| compound | symmetry | functional | compression modulus [GPa] |
|---|---|---|---|
| orthorhombic C8H6N2O4 | C222_1, No. 20 | r2SCAN+rVV10 | 17 |
| tetragonal Pt2HfCa | P4/mmm, No. 123 | DFT (r2SCAN) | 107 |
| monoclinic ZnMn8Nb3 | Cm, No. 8 | DFT (r2SCAN) | 88 |
| CoPd6Zn | P4/mmm | DFT (r2SCAN) | 173 |
| orthorhombic IrNb5Ta6 | Immm, No. 71 | DFT (r2SCAN) | 206 |
| hexagonal Co4YSi | P-6m2, No. 187 | DFT (r2SCAN) | 148 |
| tetragonal Cu3BS4 | I-42m, No. 121 | DFT (r2SCAN) | 103 |
| orthorhombic Y4As3P | Cmmm, No. 65 | DFT (r2SCAN) | 83 |
| monoclinic Sc6C2Se3S | C2/m, No. 12 | DFT (r2SCAN) | 111 |
| rhombohedral Ga2Pd2Mg3 | R-3m, No. 166 | DFT (r2SCAN) | 88 |
| Zr2Rh | I4/mcm | DFT (r2SCAN) | 121 |
| La2AgZn4Al3 | P-4m2 | DFT (r2SCAN) | 77 |
| cubic BiAu2La | Fm-3m, No. 225 | r2SCAN+rVV10 | 87 |
| Sc2O2Se | I4/mmm | DFT (r2SCAN) | 107 |
| tetragonal Al5Rh4Ta | P4/mmm, No. 123 | DFT (r2SCAN) | 202 |
| GdCo2B2 | I4/mmm | DFT (r2SCAN) | 152 |
| Y4Mg5Ni2 | P2/m | DFT (r2SCAN) | 46 |
| monoclinic Ba3B6O13H2 | Pc, No. 7 | DFT (r2SCAN) | 80 |
| triclinic C14H18O3 | P1, No. 1 | r2SCAN+rVV10 | 11 |
| YGeF7 | P21/c | DFT (r2SCAN) | 64 |
| cubic IrMn3Si | P2_13, No. 198 | DFT (r2SCAN) | 147 |
| cubic AuLaCaGe | F-43m, No. 216 | DFT (r2SCAN) | 62 |
| tetragonal Al3MgSr | I-4m2, No. 119 | DFT (r2SCAN) | 51 |
| hexagonal SnCdYb | P-62m, No. 189 | DFT (r2SCAN) | 53 |
| triclinic LiMnO5P | P-1, No. 2 | r2SCAN+U | 119 |
| orthorhombic AgSr2Ge3 | Fmmm, No. 69 | DFT (r2SCAN) | 54 |
| monoclinic C6H6CoN8O4 | C2/c, No. 15 | r2SCAN+rVV10 | 30 |
| tetragonal FeAl3 (iron trialuminide) | P4_2/mnm, No. 136 | DFT (r2SCAN) | 121 |
| monoclinic Y6GeTe5 | C2/m, No. 12 | r2SCAN+rVV10 | 65 |
| cubic Sn4InMg8 | Pm-3m, No. 221 | DFT (r2SCAN) | 45 |
| monoclinic Ga4Pd2Mg3 | C2/m, No. 12 | DFT (r2SCAN) | 87 |
| cubic Al3Na4Si3O12I | P-43n, No. 218 | DFT (r2SCAN) | 61 |